[HSE06] yttrium diselenide (space group #2): volume = 26 Å³/atom
[r2SCAN] ordered CdS0.75Te0.25 (space group #8), bromine on the tellurium site, 1 of 4 replaced: lattice constant a = 15.85 Å, lattice constant b = 4.272 Å, lattice constant c = 7.427 Å, mean distance from the doped site to its 4 nearest neighbours = 2.875 Å, change in volume per atom = 0.544 %
[HSEsol] Nb2Cr3Si (space group #194), neutral chromium on the niobium site, 36-atom supercell: density of states within about 0.4 eV of the Fermi level = 0.355 states/eV per atom
[r2SCAN] YPt2Ni3 (space group P6/mmm): lattice constant a = 5.042 Å, lattice constant c = 4.182 Å, density = 11.82 g/cm³, mean distance to the nearest neighbour = 2.595 Å, mean distance from Y to its 18 nearest neighbours = 3.154 Å
[PBEsol] Ti6Bi2P(10-10) (space group #189), 18.8 Å thin film: work function = 4.0 eV
[r2SCAN] Ca5Li (space group #2): lattice constant a = 4.063 Å, lattice constant b = 7.000 Å, lattice constant c = 9.366 Å, density = 1.441 g/cm³, mean distance to the nearest neighbour = 3.525 Å, mean distance from Li to its 8 nearest neighbours = 3.498 Å
[optPBE-vdW] YCuSi (space group #129): density of states within about 0.4 eV of the Fermi level = 0.386 states/eV per atom
[PBEsol] Cu2InSi (space group #11): density of states within about 0.2 eV of the Fermi level = 0.283 states/eV per atom
[rev-vdW-DF2] InSnSb (space group #160), platinum on the indium site (site 1 of 2), 1 of 8 replaced: density of states within about 0.4 eV of the Fermi level = 0.426 states/eV per atom
[HSE06] HfWRuC (space group P-6m2), neutral H interstitial, 32-atom cell, from the pure elements (remark: doubtful: it includes the strain energy of another functional's geometry): formation energy = -0.6 eV
[PBEsol] CoPt2Ge4(110) (space group #12), 9.5 Å thin film: work function = 4.7 eV
[PBEsol] Ti3Ta4NbC4 (space group #156), neutral tantalum self-interstitial, 48-atom cell, chemical potentials of the pure elements: formation energy = 4.3 eV